Computed values

Formula, Symmetry, System, Functional, Remark, Result
Sc4GaC2Bi, P-6m2, -, hybrid DFT (HSE06), -, density of states N(E) averaged over approximately E_F ± 0.4 eV 0.246 states/eV per atom
tetragonal Ba2Zn2AsSbF2, P4mm, "neutral Va_Sb defect, relative to the pure elements, supercell of 32 atoms", hybrid DFT (HSE06), doubtful: it includes the strain energy of another functional's geometry, formation energy 2.35 eV
FeCo3Pt2Ni6, Immm, -, EAM (force field), -, mean atomic volume 11.3 Å³ per atom
Pb2Sn6Se7S, Cm, -, r2SCANh, doubtful: it includes the strain energy of another functional's geometry, ΔH_mix relative to PbSn3S4 (Pm) and PbSn3Se4 (Pm) 1.229 meV atom⁻¹
monoclinic Co2Pd2Ni5 (100) surface, C2/m, 15.4 Å thick layer, hybrid DFT (HSE06), -, computed E_gap 0.00 eV
monoclinic Hg3ZrSe2Cl6, P21/c, "Cd_Hg defect (site 1 of 2), 1 out of 6", rVV10, -, a 6.521 Å; b 7.481 Å; c-axis lattice parameter 13.59 Å; avg. dopant–NN distance (2 neighbors) 2.644 Å; per-atom volume change ΔV/V_0 -0.192 %
In4Al3PAs6, R3m, "Sn substituting for In (site 1 of 4), 1 in 12", DFT (PBEsol), doubtful: it relaxed to a cell whose proportions differ from the given one's by over 8%, computed energy of the lowest unoccupied state relative to the highest occupied state 0.000 eV
PdNb2S6, C2/m, -, MS-PBEl, -, density of states N(E) averaged over approximately E_F ± 0.4 eV 0.129 states/eV per atom
trigonal Hf2ZrC2N, P3m1, "B_C defect (next to 6 Hf), B doping level: 12.5%", hybrid DFT (HSE06), -, density of states N(E) averaged over approximately E_F ± 0.4 eV 0.138 states/eV per atom
orthorhombic TiRu6Al5 (010) surface, Cmmm, 19.0 Å thick layer, hybrid DFT (HSE06), -, density of states N(E) averaged over approximately E_F ± 0.2 eV 0.534 states/eV per atom
orthorhombic La2Pt4CuSi3, C222, "neutral Va_La defect, relative to the pure elements, supercell of 40 atoms", DFT (r2SCAN), doubtful, formation energy 4.93 eV
cubic HfPdCuGa (110) surface, F-43m, 6.6 Å thick layer, DFT (LDA), -, work function 4.25 eV